orthorhombic CsLuAgTe3 (Cmcm, #63) | r2SCAN+rVV10 | real part of the dielectric constant at a wavelength of 633 nm: 3.6 | imaginary relative permittivity (2nk) at 633 nm: 0.77